Formula; System; Method; Remark; Result
Pca2_1 Hf₀.₅Zr₀.₅O₂ (111) slab in vacuum (5 cation layers); polar direction c, Hf/Zr/Hf/Zr plane sequence, per 45 Å² cell the positive face gains 2 F⁻ and the negative face has as many O replaced with F; r²SCAN+rVV10; "not checked against measurements; it may have no barrier to the lower form; only metastable; the k-mesh can miss a band edge"; "ionisation energy (polarization's positive face) 6.66 eV; ionisation energy (polarization's negative face) 6.53 eV; electron affinity (polarization's positive face) 2.52 eV; electron affinity (polarization's negative face) 2.40 eV; computed band gap (counting any surface states) 4.1 eV"
unsupported 6-cation-layer HfO₂ (001) slab cleaved from the monoclinic P21/c phase; surface loading of 2 HCl for every 26 Å² of each face; HSE06 on r²SCAN+rVV10 geometries; "this method missed its lab check; sensitive to the arrangement of H; the k-mesh can miss a band edge"; ionisation energy (from the bulk band edge, mean of both faces) 9.70 eV
cubic-derived (Fm-3m) ZrO₂ (100) film with 6 layers of metal ions and vacuum on both sides; unpassivated, symmetry enforced; r²SCAN+rVV10; "not checked against measurements; keeps its phase only while its symmetry is held; the k-mesh can miss a band edge"; "ionisation energy (mean of both faces) 6.97 eV; electron affinity (mean of both faces) 4.25 eV; computed band gap (counting any surface states) 2.7 eV"